compound	space group	case	measured	method	remark	result
Co1 Ir2 Mo1 Si3 Ti2	#38	-	-	r2SCAN meta-GGA	-	formation enthalpy -0.80 eV atom⁻¹
weissbergite (thallium antimony disulfide)	#2	(100) surface, t_film = 8.6 Å	bulk TlSbS2 (P-1): smallest direct gap = 1.69 eV (300 K, reflectivity)	HSE06 hybrid DFT	-	computed minimum vertical band gap 1.973 eV
In5P3S3	Pmm2	-	-	DFT-LDA	doubtful: it includes the strain energy of another functional's geometry	formation enthalpy -0.38 eV atom⁻¹
Ag8 Cu1 (001)	#2	t_film = 12.2 Å	-	DFT (PBEsol)	-	DOS within ~0.2 eV of EF 0.273 states/eV per atom
Mo1 Pd2 (001)	#63	t_film = 11.1 Å	-	DFT (PBEsol)	-	computed electronic band gap 0.00 eV
Cd2Zn3S2Se3	Imm2	neutral S-on-Se antisite (next to 4 Zn), 30-atom cell	-	HSE06 hybrid DFT	-	computed largest gap near EF 2.021 eV; computed E_LUMO − E_HOMO 2.021 eV
CsLiCl2	P4/nmm	Br substituting for Cl (6-fold site), 1 in 16	-	PBEsol+D3(BJ)	doubtful: it includes the strain energy of another functional's geometry	substitution energy E_sub 0.33 eV
BaCoF6	R-3m	(11-20) surface, 7.3 Å film	-	r2SCAN meta-GGA	-	surface energy σ 0.24 J m⁻²
Ag2 Al1 Ti1	-	(110) slab, approximately 8 Å thick, with Nb on the outermost Ti sites	-	DFT (PBEsol)	-	average distance from each atom to its closest neighbor 2.696 Å; thickness between the outermost atoms 6.605 Å; distance from a substituent to the closest unsubstituted atom of the slab 2.767 Å
In1 Rh1 Ru1 Ti1 (110)	#216	t_film = 6.6 Å	-	DFT (PBEsol)	-	DOS within ~0.2 eV of EF 0.692 states/eV per atom
Ti4Nb2Mo	P-1	-	-	DFT (PBEsol)	without LO-TO splitting	highest-frequency Γ mode without LO–TO splitting 237 cm^-1
Mn1 Sc2 Si2 Ti1 (001)	#115	t_film = 7.0 Å	-	PBEsol+SOC	-	work function 2.83 eV